We ran PBEsol at r2SCAN's lattice on the $\mathrm{P_{Si}}$-$\mathrm{N_{C}}$ associate in 4H-silicon carbide (space group P6$_3$mc) (4H polytype, charge 0, Cs symmetry) and found that its average distance between the defect P atom and 3 neighboring C atoms is 1.801 Å and its average distance between the defect N atom and 3 neighboring Si atoms is 1.789 Å.